Computed values

DFT (r2SCAN) predicts that Mg(OH)F (Pnma, #62) has a formation enthalpy of -2.64 eV atom⁻¹. DFT (r2SCAN) predicts that ordered In2Se0.5S2.5 (Imma, #74) has a formation enthalpy of -0.76 eV atom⁻¹. r2SCAN+rVV10 predicts that AgMg2GaS4 (silver magnesium gallium sulfide) (I-42m, #121) has a formation enthalpy of -1.13 eV atom⁻¹. DFT (r2SCAN) predicts that AcPt3 (Pm-3m) has a formation enthalpy of -0.75 eV atom⁻¹. DFT (r2SCAN) predicts that TaTe4 (tantalum telluride) (P4/mcc, #124) has a formation enthalpy of -0.28 eV atom⁻¹. DFT (r2SCAN) gives the Ca-La-Cu compound CaLaCu4 (Imm2, #44) (no spin) a formation enthalpy of -0.14 eV atom⁻¹. r2SCAN0 predicts that Sr23CuHf4O32 (Cm) has a formation enthalpy of -3.09 eV atom⁻¹. DFT (r2SCAN) predicts that Na5Ag3S4 (Pccm) has a formation enthalpy of -0.74 eV atom⁻¹. r2SCAN+rVV10 predicts that NaBa2IO6 (Fm-3m) has a formation enthalpy of -2.11 eV atom⁻¹. r2SCAN+rVV10 gives Rb4SnCl6 (rubidium tin chloride) (R-3c, #167) a formation enthalpy of -2.01 eV atom⁻¹. r2SCAN+rVV10 gives the Sm-Au-Hg compound Sm2Au2Hg (P4/mbm, #127) a formation enthalpy of -0.82 eV atom⁻¹. r2SCAN+rVV10 gives the Sr-In compound SrIn4 (I4/mmm, #139) a formation enthalpy of -0.40 eV atom⁻¹. DFT (r2SCAN) gives NiIrSi (nickel iridium silicide) (Pnma, #62) a formation enthalpy of -0.54 eV atom⁻¹. DFT (PBEsol) gives HfZr4N4 (hafnium zirconium nitride) (I4/m, #87) a formation enthalpy of -1.75 eV atom⁻¹. r2SCAN+rVV10 gives NaPb3Te4 (sodium lead telluride) (Cmmm, #65) a formation enthalpy of -0.53 eV atom⁻¹. DFT (r2SCAN) gives InN (F-43m) a formation enthalpy of -0.09 eV atom⁻¹. Experiment gives InN (wurtzite, P63mc) a formation enthalpy of -19.3 kJ/mol. HSE06+D3 gives In2SnBr6 (R3) a formation enthalpy of -0.83 eV atom⁻¹. DFT (r2SCAN) predicts that SmNi2Sb2 (samarium nickel antimonide) (P4/nmm, #129) has a formation enthalpy of -0.66 eV atom⁻¹. DFT (PBEsol) gives K2NiF4-type Ba2ZrO4 a formation enthalpy of -3.18 eV atom⁻¹. r2SCANh gives Ca3LaP3 (R3c) a formation enthalpy of -1.50 eV atom⁻¹. DFT (r2SCAN) predicts that Ba3InCrO6 (barium indium chromium oxide) (R-3c, #167) has a formation enthalpy of -2.60 eV atom⁻¹. DFT (r2SCAN) gives Sc3MgN (scandium magnesium nitride) (Pm-3m, #221) a formation enthalpy of -0.90 eV atom⁻¹. DFT (r2SCAN) gives the Er-Ni-Sn compound ErNiSn (Pnma, #62) a formation enthalpy of -0.70 eV atom⁻¹. r2SCAN+rVV10 gives HfBr (R-3m) a formation enthalpy of -1.11 eV atom⁻¹.